Computed values

| Formula | Symmetry | Case | Theory | Remark | Surface energy [J/m²] |
|---|---|---|---|---|---|
| AgBiS2 | P4/mmm | (102) facet | r2SCAN+rVV10 | perhaps lowered by a distortion | 0.48 |
| LiAl5Te8 | C2 | (100) surface | r2SCAN+rVV10 | - | 0.45 |
| CaLa2Ga6 | P6/mmm | (10-11) surface | r²SCAN | - | 1.14 |
| PbCdBr4 | P2/c | (021) surface | r2SCAN+rVV10 | - | 0.24 |
| BaCe2O4 | Cmcm | (130) facet | r²SCAN | - | 0.65 |
| Ag3CdO4 | P-43n | (211) facet | r²SCAN | - | 0.73 |
| S2V | I-4m2 | (111) facet | r²SCAN | perhaps lowered by a distortion | 0.26 |
| Li4Sc3Zr7Ir8Cu3Sn6Sb4 | Pm | (015) surface | r²SCAN | - | 1.57 |
| Cu3Au-type Ag3Au | - | (100) facet | r²SCAN | - | 1.03 |
| HgIn2P4Tl | I-42m | (100) facet | r2SCAN+rVV10 | - | 0.48 |
| Hf3NSi3Ta2 | P63/mcm | (21-32) facet | r²SCAN | - | 2.50 |
| B6HfTaY | P-6m2 | (10-10) facet | r²SCAN | - | 2.76 |
| CoNaO4Ti | P-1 | (010) facet, different cut, spin-unpolarized | r²SCAN | may be polar | 1.34 |
| Al11KNa10O22 | Cm | (010) facet | r²SCAN | - | 1.13 |
| MnO | I-4m2 | (100) facet | r²SCAN | - | 1.12 |
| CaHf2N4Zr | P21/m | (001) facet | r²SCAN | - | 1.07 |
| Ac3AsSe3 | R3c | (12-32) facet | r²SCAN | - | 0.81 |
| TiTe2 | P-3c1 | (0001) surface | r2SCAN+rVV10 | - | 0.14 |
| rhombohedral BaO3Ti | - | (21-31) facet | r²SCAN | - | 1.15 |
| NaNbTe2 | P63/mmc | (0001) facet | r²SCAN | - | 0.53 |
| D022 VAl3 | I4/mmm | (111) surface | r2SCAN+rVV10 | - | 2.14 |
| CaF2KNSr | P21/m | (001) facet | r²SCAN | may be polar | 1.01 |
| BeCu2S4Sn | I-42m | (112) facet | r²SCAN | may be polar | 0.51 |
| Ba2Ge2Ni | P-1 | (001) facet, ISPIN = 1 | r²SCAN | - | 0.25 |
| Rb2CuAs | Cmcm | (310) surface | r2SCAN+rVV10 | - | 0.38 |
| Be4GeN4 | P42/nmc | (102) facet | r²SCAN | - | 2.06 |
| full-Heusler Mn2SiTi | - | (111) facet | r²SCAN | - | 2.17 |
| Se4N4 | C2/c | (001) surface | r2SCAN+rVV10 | - | 0.23 |
| Mo3NiSi4 | R3 | (01-12) facet, ISPIN = 1 | r²SCAN | - | 2.12 |
| NbSnTa14 | Cmmm | (111) facet | r²SCAN | - | 2.44 |
| GaO4V | Cmcm | (011) facet | r²SCAN | - | 0.60 |
| cubic perovskite BaNbO3 | Pm-3m | (110) facet | r2SCAN+rVV10 | - | 1.76 |